DFT results

r²SCAN on HSE06 geometries predicts that the zinc-nitrogen pair (Zn_Al–N_O) in alpha-aluminum(III) oxide (charge -1, spin 1/2, about C1 symmetry, nucleus: Al with 5 O at 1.89 to 1.95 Å and 1 N at 1.94 Å, 1.94 Å from the atom with the most spin) (remark: the isotropic part lacks core polarization) has an isotropic hyperfine parameter a for ²⁷Al of -18.8 MHz and a ²⁷Al anisotropic hyperfine constant b (A∥ = a + 2b) of 0.92 MHz. DD-PBE0 on HSE06 geometries predicts that strontium on the aluminum site in aluminium nitride (AlN) (charge 0, spin 1/2, about Cs symmetry, nucleus: Al with 4 N at 1.87 to 1.90 Å, 3.19 Å from the atom with the most spin) (remark: the isotropic part lacks core polarization) has an isotropic hyperfine parameter a for ²⁷Al of 1.42 MHz and a ²⁷Al anisotropic hyperfine constant b (A∥ = a + 2b) of 0.72 MHz.